Calculated properties

orthorhombic lutetium molybdate, (100) face; r2SCAN meta-GGA; ionization energy: 8.30 eV